According to r2SCAN+rVV10, SrCuN (P4/mmm) has a shear modulus of 46 GPa and a Young's modulus of 119 GPa.
At the r2SCAN+rVV10 level, IrAsSe (R-3, no. 148) shows a shear modulus of 114 GPa and a Young's modulus of 281 GPa.
At the r2SCAN level, Co3Si (Cmmm, no. 65) shows a shear modulus of 95 GPa and a Young's modulus of 249 GPa.
At the r2SCAN level, Al17Ir19Si25 (Imm2, no. 44) shows a shear modulus of 63 GPa and a Young's modulus of 170 GPa.
At the r2SCAN level, YHf6Pt7Ge7 (R3) shows a shear modulus of 54 GPa and a Young's modulus of 146 GPa.
According to r2SCAN, RbCsTe2O2F10 (P1, no. 1) has a shear modulus of 7 GPa and a Young's modulus of 18 GPa.
According to PBEsol, AgNi2Mg3La3 (P-62m, no. 189) has a shear modulus of 22 GPa and a Young's modulus of 60 GPa.
According to r2SCAN, K2Ge2O3 (I213) has a shear modulus of 21 GPa and a Young's modulus of 52 GPa.
According to r2SCAN, BaCuSi2O6 (I4/mmm) has a shear modulus of 32 GPa and a Young's modulus of 84 GPa.
At the r2SCAN level, LiSiB (F-43m) shows a shear modulus of 143 GPa and a Young's modulus of 308 GPa.
At the r2SCAN level, Fe3MnSi4 (Im-3m, no. 229) shows a shear modulus of 150 GPa and a Young's modulus of 380 GPa.
At the r2SCAN+U level, CuCaF4 (I4/mcm, no. 140) shows a shear modulus of 38 GPa and a Young's modulus of 100 GPa.